Simulation summary

When Mg2Ni5B4 (Fmmm) is calculated with r2SCAN, the atomic volume is 10.4 Å³ per atom.
We ran r2SCAN on VBe2 (Fd-3m) and found that its atomic volume is 9.7 Å³ per atom.
We ran r2SCAN+rVV10 on Cs4SnTe2Se (Cm) and found that its atomic volume is 49.0 Å³ per atom.
When RbLu2F7 (P63/m) is calculated with r2SCAN, the atomic volume is 16.5 Å³ per atom.
When SmMg2Cu2Sb3 (P3m1) is calculated with r2SCAN, the atomic volume is 22.6 Å³ per atom.
When Hf2InN (P6_3/mmc) is calculated with r2SCAN, the atomic volume is 16.7 Å³ per atom.
When Al3SbSe4 (P2_1/m) is calculated with r2SCAN+rVV10, the atomic volume is 26.1 Å³ per atom.
We ran r2SCAN+rVV10 on LiMo2S4F (P-3m1) and found that its atomic volume is 16.1 Å³ per atom.